Calculated properties

Compound  System  Theory  Remark  Initial-state In 1s binding energy relative to the average for indium in the defect-free film [eV]  Initial-state In 1s core-level binding energy shift relative to the same atom in the defect-free structure [eV]
a-In-Ga-O (cation ratio In:Ga = 1:1)  In atom (bonded to 5 O; 3.47 Å from the defect) at an O vacancy (charge 0; the missing O was bonded to 3 Ga; nearest metals Ga at 1.5 Å, Ga at 1.7 Å, Ga at 2.5 Å, In at 3.0 Å and Ga at 3.3 Å)  r²SCAN  not checked against measurements; a learned potential made the glass; with the core hole its sign may differ  0.07  -0.02
amorphous multicomponent oxide with In, Ga and Zn cations in a mole ratio of 5:1:3  In atom (bonded to 6 O; 3.40 Å from the defect) at interstitial H (charge -1; as H on metal; nearest metals In at 1.8 Å, In at 2.3 Å, In at 2.4 Å, Zn at 2.7 Å and In at 3.4 Å)  r²SCAN  not checked against measurements; a learned potential made the glass; usually not the lowest form at this charge; includes a lasting rearrangement of the glass; without the cell's charged background, about 0.2 eV higher per unit of positive charge; with the core hole its sign may differ  -0.21  0.07
amorphous multicomponent oxide with In, Ga and Zn cations in a mole ratio of 5:1:6  In atom (bonded to 5 O; 2.86 Å from the defect) at interstitial H (charge -1; as a hydroxyl; nearest metals Zn at 2.4 Å, In at 2.6 Å, In at 2.8 Å, In at 2.9 Å and In at 3.1 Å)  r²SCAN  not checked against measurements; a learned potential made the glass; metals trap two of the electrons, and in HSE06 such forms are almost never as stable as charge +1; includes a lasting rearrangement of the glass; without the cell's charged background, about 0.2 eV higher per unit of positive charge; with the core hole its sign may differ  -0.33  -0.24
amorphous InGaZnO$_{4}$ quenched at 3 K/ps  In atom (neighbours O at 2.07, 2.11 and 2.18 Å; H at 1.70 Å; nearest metal Ga at 3.32 Å; 1.7 Å from the defect) at interstitial H (charge -1; as H on metal; nearest metals In at 1.7 Å, Zn at 2.5 Å, Ga at 2.7 Å, Ga at 2.7 Å and Ga at 3.6 Å)  r²SCAN  not checked against measurements; a learned potential made the glass; usually not the lowest form at this charge; includes a lasting rearrangement of the glass; without the cell's charged background, about 0.2 eV higher per unit of positive charge; with the core hole its sign may differ  0.67  -0.12